Computed values

## the gas-phase ligand exchange IrCl3 + Al(C2H5)3 → Ir(C2H5)Cl2 + Al(C2H5)2Cl
ωB97X-D3(BJ) results
Ir-Cl distance (reacting bond in the first reactant): 2.18 Å
Ir-Cl Mayer bond order (reacting bond in the first reactant): 1.14
Hirshfeld charge on the Ir in the first reactant: 0.28 e
Al-C distance (reacting bond in the second reactant): 1.96 Å
Al-C Mayer bond order (reacting bond in the second reactant): 1.03
Hirshfeld charge on the Al in the second reactant: 0.57 e

## gaseous CI2, name: diiodomethylene
binary-encounter-Bethe (BEB) theory on G0W0 levels//ωB97X-D3(BJ) results
remark: not checked against measurements
electron energy at the peak of the ionization cross section: 56 eV

## IGZO (InGaZnO4) in P2/m, #10, Li_Zn–F_O pair, cation-ordered cell, O site with 3 In + 1 Zn neighbours and average bond length 2.12 Å, M = 2 μB at charge +2, M = 1 μB at charge +1
HSE results
remark: one charge would lose its carrier to a band
transition level above valence band (+2/+1): -0.08 eV
transition level below conduction band (+2/+1): 3.10 eV

## polar orthorhombic (Pca21) HfO2 with Eu on 12.5% of the cation sites and compensating vacancies on 3.12% of the O sites, stress-free, one quasi-random Hf28Eu4O62 cell, uniform polarization reversal with the polar and spacer layers swapping roles
r2SCAN+rVV10 results
remark: 4f levels left out
volume per cation site (at the transition state): 34.21 Å³
calculated band gap (at the transition state): 4.29 eV

## α-cristobalite SiO2(101) surface with 4.9 single silanol groups per nm², band of the O-H stretch of hydrogen-bonded OH bonded to Si (the higher in wavenumber of 2 such; one mode per cell) at the reacting site before the step O-Ru(C5H5)(CO)2* + H2O → O-Ru(OH)(CO)2* + CpH (earlier: RuCpEt(CO)2 binds at O-H and loses Et as C2H6), cell area 1.6 nm²
GGA-PBEsol results
remark: not checked against measurements
infrared intensity (per cell, field normal to the surface): 4.4 km/mol

## rhodium aluminide (RhAl) in Pm-3m, #221, iron impurity atoms dissolved, chemical potentials bounded by the elemental phases or spontaneous vacancy formation, competing compounds not considered
r²SCAN results
remark: this method missed its lab check
equilibrium activation energy of diffusion by Al vacancies, from its most stable site (Rh-rich): 2.60 eV
equilibrium activation energy of diffusion by Al vacancies, from its most stable site (Al-rich): 5.99 eV

## gaseous PtCl2(cod)⁺, doublet, cation of: dichloro(1,5-cyclooctadiene)platinum
ωB97X-D3(BJ) results
zero-point energy: 5.135 eV

## dimolybdenum nitride (Mo2N) in I4_1/amd, #141, unsupported 0.79-nm-thick nanosheet with (001) faces, made, 12-atomic-layer film, 300 K, current along whichever in-plane ⟨100⟩ axis conducts less
r²SCAN results
remark: not checked against measurements
ratio to the bulk's conductivity (at the same constant relaxation time): 0.274

## interstitial O near the interface of amorphous HfO2 on amorphous InGaZn4O7, 2.4 Å into the amorphous HfO2 from interface 1, bonded to 3 Hf + 1 O at charge +2, bonded to 4 Hf at charge -2, Fermi level at the VBM of amorphous InGaZn4O7, against O2 molecules
HISS results
remark: one site in one model; the defect moves or rebonds away from this site; not checked against measurements
formation energy (charge +2): -2.87 eV
formation energy (charge 0): 0.50 eV

## ferroelectric orthorhombic hafnia, Si_Hf–C_O pair, charge -1, spin 1/2, on the O site with 4 Hf at a mean 2.18 Å, about C1 symmetry, nucleus: Si with 3 O at 1.68 to 1.74 Å and 1 C at 1.86 Å, part of the defect, 1.86 Å from the atom with the most spin
r2SCAN on HSE06 geometries results
remark: this charge is never the stable one; the electron may be partly the host's own; the isotropic part lacks core polarization
isotropic ²⁹Si hyperfine coupling a: 42.9 MHz
axial ²⁹Si hyperfine coupling b (A∥ = a + 2b): -1.14 MHz

## zinc-blende gallium(III) phosphide in F-43m, #216, Pd_Ga, net magnetization 2 μB (q = +1), 3 μB (q = 0)
DD-r2SCAN results
remark: the spin is unsure; such values missed their lab check
emission width at 0 K (electron capture at charge +1): 0.13 eV

## the aqueous oxidation of the Ge-Si bond of GeH(SiH3)2-SiH3 (a cluster model of SiGe) by H2SO5, 3 further explicit waters, etchant at 1 mol/L, its parts already together, one-step oxidation
ωB97M-V/SMD//B3LYP-D4 results
remark: this method missed its lab check
Gibbs energy of the reactant complex relative to the separated reactants (25 °C): 36.4 kJ/mol
Gibbs energy of the product complex relative to the separated reactants (25 °C): -411.4 kJ/mol

## aluminum antimonide (AlSb) in F-43m, #216, Si_i, charge +2, defect conc. 1E20 cm-3, w/o free-carrier scattering
r2SCAN + T-matrix and Boltzmann transport results
remark: this method missed its lab check on dopants that give free carriers; the defect's scattering is probably a little low
lattice thermal conductivity at 300 K (free paths limited by boundaries to 20 nm): 4.10 W/(m K)
lattice thermal conductivity at 300 K (free paths limited by boundaries to 100 nm): 8.15 W/(m K)
lattice thermal conductivity at 300 K (free paths limited by boundaries to 1000 nm): 15.4 W/(m K)

## a-InGaZnO (In:Ga:Zn = 10:1:1), O atom (bonded to 3 In; 3.37 Å from the defect) at interstitial H (charge -1; as a hydroxyl; nearest metals In at 2.4 Å, In at 2.7 Å, In at 2.8 Å, Ga at 2.9 Å and In at 3.4 Å)
HSE06 on r2SCAN geometries results
remark: such values missed their lab check; a learned potential made the glass; the structure isn't a minimum in HSE06; it may ionize in a larger cell; metals trap two of the electrons, and in HSE06 such forms are almost never as stable as charge +1; includes a lasting rearrangement of the glass; the sign means little, as η is near 1
quadrupole coupling C_Q of ¹⁷O: 3.48 MHz

## bulk InSb (F-43m) in which 1.56% of the indium sites are occupied by germanium (impurity density 2.3×10²⁰ cm⁻³), periodic doping, neutral charge state, lattice vectors held at pristine r2SCAN+rVV10 values, SOC off
LAK on r2SCAN geometries results
remark: not checked against measurements; its carriers are neither clearly free nor bound; the conduction band edge is ill-defined
shift on doping of the lowest level into which the conduction band edge splits: -0.163 eV
spectral weight of the lowest level into which the conduction band edge splits: 74 %
shift on doping of the second-lowest level into which the conduction band edge splits: 0.291 eV
spectral weight of the second-lowest level into which the conduction band edge splits: 23 %

## amorphous ternary oxide containing indium and gallium in a mole ratio of 1 to 1, In atom (neighbours O at 2.07, 2.12, 2.16, 2.33 and 2.40 Å; H at 1.81 Å; nearest metal Ga at 3.01 Å; 1.81 Å from the defect) at an O vacancy holding one H (charge -1; as H on metal; the missing O was bonded to 2 In and 1 Ga; nearest metals Ga at 1.5 Å, In at 1.8 Å, In at 2.3 Å, Ga at 3.0 Å and Ga at 3.3 Å)
r²SCAN results
remark: not checked against measurements; a learned potential made the glass; it may ionize in a larger cell; metals trap two of the electrons, and in HSE06 such forms are almost never as stable as charge +1; without the cell's charged background, about 0.2 eV higher per unit of positive charge; with the core hole its sign may differ
initial-state In 1s binding-energy shift (relative to its element's mean in the defect-free film): -0.41 eV
initial-state In 1s binding-energy shift (relative to the same atom without the defect): -0.37 eV